Computed values

HSE06 predicts that Ga on Al's site next to a vacancy of N in wurtzite AlN (P63mc) (charge -2, spin 1/2, about Cs symmetry, nucleus: N with 4 Al at 1.88 to 2.01 Å, 2.01 Å from the atom with the most spin, mean of 2 alike) has an isotropic ¹⁴N hyperfine coupling a of 17.3 MHz, an axial ¹⁴N hyperfine coupling b (A∥ = a + 2b) of 1.35 MHz, a quadrupole coupling eQVzz/h of ¹⁴N of 0.48 MHz, a field-gradient asymmetry η of 0.65, a net spin on the atom (in its Voronoi cell) of 0.033 electrons and a net s spin on the atom (in its PAW sphere) of 0.005 electrons.